Computed values

We ran r2SCAN+rVV10 on Bi2AlO5 (P1) and found that its volume per atom is 12.9 Å³ per atom. When ScVAsSe2 (P2/m) is calculated with r2SCAN+rVV10, the volume per atom is 20.9 Å³ per atom. When Al2NbO5 (P2_1/c) is calculated with r²SCAN, the volume per atom is 9.5 Å³ per atom. When Ni10Ge3O16 (R-3m) is calculated with r2SCAN+U, the volume per atom is 9.8 Å³ per atom. We ran r2SCAN+rVV10 on Si(SO4)2 (R-3) and found that its volume per atom is 11.1 Å³ per atom. When Ti2Pt3Ag (Pbcm) is calculated with r²SCAN, the volume per atom is 15.8 Å³ per atom. We ran r²SCAN on K3SrF5 (Cmc2_1) and found that its volume per atom is 17.1 Å³ per atom. We ran r²SCAN on MnAl3Ge (Pmm2) and found that its volume per atom is 16.1 Å³ per atom. We ran r2SCAN+rVV10 on Cu4AlP2 (P3m1) and found that its volume per atom is 14.8 Å³ per atom. We ran r²SCAN on Pt2Au2ZrO5 (Pm) and found that its volume per atom is 13.1 Å³ per atom. We ran r2SCAN+rVV10 on CsGa3Te8Cl12 (P1) and found that its volume per atom is 33.3 Å³ per atom. When Ta2NO7 (P-1) is calculated with r2SCAN+rVV10, the volume per atom is 12.3 Å³ per atom.